DFT results

Task: estimate the r2SCAN+rVV10 result for the etch step (*N)SiF3 + SF4(g) → *N(SF3) + SiF4(g) (SF4 breaking the last Si-N back bond; once the site has reacted with 2 HF; the site also has a dative bond) on NH₂/NH-terminated β-Si₃N₄(0001) (6.0 NH₂/nm², 6.0 NH/nm²) (1.50 nm² surface cell) (remark: other bonds change too; the reference surface relaxed to a lower form).
Answer: interatomic distance between the newly bonded N and S atoms in the product 1.68 Å